Calculations on B at the Ge position in rhombohedral germanium(II) telluride with r2SCAN+rVV10 yield a d_min(B–Te), q = +1 of 2.20 angstrom, a Δr(B) from the lattice site, q = +1 of 1.10 angstrom, a d_min(B–Te), q = 0 of 2.24 angstrom, a Δr(B) from the lattice site, q = 0 of 0.87 angstrom, a d_min(B–Te), q = -1 of 2.40 angstrom and a Δr(B) from the lattice site, q = -1 of 0.46 angstrom.